an unsupported 5-cation-layer HfO2 (101) slab cleaved from the tetragonal P42/nmc phase (indexed using lattice constants 3.6 × 3.6 × 5.2 Å, uncoated, variable-cell relaxation in plane, as-cut area basis) was studied in r2SCAN+rVV10 (remark: not checked against measurements; the film left that phase as it relaxed, and what it became depends on the search), where its mean cation–anion bond length in cation layer 1 (numbered from the surface, average of the two faces) equals 2.128 Å, its mean cation–anion bond length in cation layer 2 (numbered from the surface, average of the two faces) equals 2.116 Å and its mean cation–anion bond length in cation layer 3 (numbered from the surface, average of the two faces) equals 2.116 Å. a free-standing (101)-cut membrane of rutile-structured TiO2 (P42/mnm) comprising 6 cationic layers (2 by 1 cell, each surface having taken up 1 NH3 for every 50 Å²) was studied in r2SCAN+rVV10 (remark: not checked against measurements), where its mean cation–anion bond length in cation layer 1 (numbered from the surface, average of the two faces) equals 1.891 Å, its mean cation–anion bond length in cation layer 2 (numbered from the surface, average of the two faces) equals 1.942 Å and its mean cation–anion bond length in cation layer 3 (numbered from the surface, average of the two faces) equals 1.950 Å. a free-standing (111) film of 5 cation layers cut from polar orthorhombic (Pca21) ZrO2 (polar axis c, with 3 H2O taken up on each face per 46 Å² cell) was studied in r2SCAN+rVV10 (remark: not checked against measurements), where its mean metal–ligand bond distance ⟨d⟩ in metal layer 1 numbered from the positive polar face equals 2.127 Å, its mean metal–ligand bond distance ⟨d⟩ in metal layer 2 numbered from the positive polar face equals 2.133 Å, its mean metal–ligand bond distance ⟨d⟩ in metal layer 3 numbered from the positive polar face equals 2.137 Å, its mean metal–ligand bond distance ⟨d⟩ in metal layer 4 numbered from the positive polar face equals 2.135 Å and its mean metal–ligand bond distance ⟨d⟩ in metal layer 5 numbered from the positive polar face equals 2.141 Å. Within r2SCAN+rVV10, an unsupported 5-cation-layer Hf0.5Zr0.5O2 (111) slab cleaved from the centrosymmetric orthorhombic Pbcn phase (orientation given for a 4.9 Å × 5.7 Å × 5.2 Å cell, alternating hafnium and zirconium planes, biaxial strain ε = +3%, bare surfaces) (remark: not checked against measurements; it may have no barrier to the lower form; only metastable) is found to have a mean metal–ligand bond distance ⟨d⟩ in metal layer 1 numbered from the positive polar face of 2.060 Å, a mean metal–ligand bond distance ⟨d⟩ in metal layer 2 numbered from the positive polar face of 2.104 Å, a mean metal–ligand bond distance ⟨d⟩ in metal layer 3 numbered from the positive polar face of 2.104 Å, a mean metal–ligand bond distance ⟨d⟩ in metal layer 4 numbered from the positive polar face of 2.103 Å and a mean metal–ligand bond distance ⟨d⟩ in metal layer 5 numbered from the positive polar face of 2.056 Å.